binary-encounter-Bethe (BEB) theory on Hartree-Fock orbitals with an ωB97M-V threshold run on gaseous In(acac)3, name: tris(acetylacetonato)indium (remark: not checked against measurements) finished: maximum total electron-impact ionization cross section = 45.2 Å², electron kinetic energy at the ionisation cross-section peak (E_peak) = 84 eV
binary-encounter-Bethe (BEB) theory on Hartree-Fock orbitals with an ωB97M-V threshold run on gaseous SiHBr, name: bromosilylene (remark: not checked against measurements) finished: maximum total electron-impact ionization cross section = 8.19 Å², electron kinetic energy at the ionisation cross-section peak (E_peak) = 56 eV
binary-encounter-Bethe (BEB) theory on Hartree-Fock orbitals with an ωB97M-V threshold run on gaseous W(OH)4, name: tetrahydroxotungsten (remark: not checked against measurements; Hartree-Fock's electronic state may differ from DFT's) finished: maximum total electron-impact ionization cross section = 12.0 Å², electron kinetic energy at the ionisation cross-section peak (E_peak) = 88 eV
binary-encounter-Bethe (BEB) theory on Hartree-Fock orbitals with an ωB97M-V threshold run on gaseous MoCpMe, name: (cyclopentadienyl)(methyl)molybdenum (remark: not checked against measurements; Hartree-Fock's electronic state may differ from DFT's) finished: maximum total electron-impact ionization cross section = 19.9 Å², electron kinetic energy at the ionisation cross-section peak (E_peak) = 70 eV
binary-encounter-Bethe (BEB) theory on Hartree-Fock orbitals with an ωB97M-V threshold run on gaseous WCp2H2, name: bis(cyclopentadienyl)dihydridotungsten (remark: not checked against measurements; Hartree-Fock's electronic state may differ from DFT's) finished: maximum total electron-impact ionization cross section = 28.6 Å², electron kinetic energy at the ionisation cross-section peak (E_peak) = 70 eV
binary-encounter-Bethe (BEB) theory on Hartree-Fock orbitals with an ωB97M-V threshold run on gaseous FeF2(CO)3, name: tricarbonyldifluoroiron (remark: not checked against measurements; Hartree-Fock's electronic state may differ from DFT's) finished: maximum total electron-impact ionization cross section = 12.1 Å², electron kinetic energy at the ionisation cross-section peak (E_peak) = 113 eV
binary-encounter-Bethe (BEB) theory on Hartree-Fock orbitals with an ωB97M-V threshold run on gaseous GeH2(NMe3), name: dihydrido(trimethylamine)germanium (remark: not checked against measurements) finished: maximum total electron-impact ionization cross section = 15.2 Å², electron kinetic energy at the ionisation cross-section peak (E_peak) = 66 eV
binary-encounter-Bethe (BEB) theory on Hartree-Fock orbitals with an ωB97M-V threshold run on gaseous SiCl3(OtBu), name: (tert-butoxy)trichlorosilane (remark: not checked against measurements) finished: maximum total electron-impact ionization cross section = 22.3 Å², electron kinetic energy at the ionisation cross-section peak (E_peak) = 77 eV